{"formula": "monolayer MoS2 on a polar monolayer of α-In2Se3", "case": "√7×√7 on 2×2 cells, rotated by 19°, the polar layer strained to fit, the polar layer's dipole away from MoS2, which lies on its sixfold side", "xc": "optB86b-vdW", "remark": "not checked against measurements", "VBM energy with the top-side vacuum level set to zero [eV]": -6.117, "conduction-band minimum (CBM) measured from the upper-surface vacuum level [eV]": -5.705}
{"formula": "MoS2–WS2–MoS2 trilayer slab with atomic planes in the sequence AbA BcB CbC from bottom to top", "case": "stacking order: bottom → top, anions: uppercase, in-plane lattices: strained to match", "xc": "DFT (LDA)", "remark": "not checked against measurements", "VBM energy with the top-side vacuum level set to zero [eV]": -5.448, "conduction-band minimum (CBM) measured from the upper-surface vacuum level [eV]": -4.481}
{"formula": "monolayer H-MoTe2 on a polar monolayer of α-In2Se3", "case": "2×2 on √3×√3 cells, rotated by 30°, the polar layer strained to fit, the polar layer's dipole away from H-MoTe2, which lies on its sixfold side", "xc": "r2SCAN+rVV10", "remark": "not checked against measurements; rough, as the gap is nearly or fully closed", "valence band maximum relative to the vacuum above (at K in the supercell's folded zone) [eV]": -5.077, "fraction of the VBM probability density in layer 1 from the bottom [%]": 0.00, "fraction of the VBM probability density in layer 2 from the bottom [%]": 100, "CBM energy vs. upper vacuum level (supercell Γ point) [eV]": -5.087, "fraction of the CBM probability density in layer 1 from the bottom [%]": 81, "fraction of the CBM probability density in layer 2 from the bottom [%]": 19}
{"formula": "bilayer of H-WSTe (S-W-Te from the bottom) on WSe2 in AbA BcB stacking", "case": "stacking order: bottom → top, anions: uppercase, in-plane lattices: strained to match", "xc": "DFT (LDA)", "remark": "not checked against measurements", "VBM energy with the top-side vacuum level set to zero [eV]": -3.805, "conduction-band minimum (CBM) measured from the upper-surface vacuum level [eV]": -3.301}